Simulation summary

Formula & Symmetry & Theory & Remark & Energy of mixing from Ba3MgO and Ba3PbO in the Pm-3m structure [meV/atom] \\
\hline
Ba6MgPbO2 & Fm-3m, cubic & WC & doubtful & 24.80 \\